Simulation summary

crystal & space group & system & functional & isotropic ¹⁷O hyperfine constant A_iso [MHz] & ¹⁷O dipolar hyperfine coupling T (A∥ = a_iso + 2T) [MHz] & ¹⁷O NQCC [MHz] & net unpaired spin inside the atomic Voronoi polyhedron [electrons] \\
\hline
monoclinic HfO2 & P21/c & complex formed by an indium-for-hafnium substitution and the hydrogen interstitial, charge +1, spin 1/2, about C1 symmetry, nucleus: O with 3 Hf at 2.09 to 2.14 Å and 1 O at 2.32 Å, 2.32 Å from the atom with the most spin & DD-PBE0 on HSE06 geometries & -44.9 & -51.0 & -4.80 & 0.312 \\